Computed values

| formula | symmetry | case | method | result |
|---|---|---|---|---|
| GaFeInF6 | C2 | up-up-down-down antiferromagnetic order | HSE | max. atomic spin moment ms 3.493 μB; energy referenced to the calculation started from parallel spins -0.143 meV per Fe atom |
| Ba2MnO3 | P-3m1 | - | r²SCAN | max. atomic spin moment ms 4.541 μB |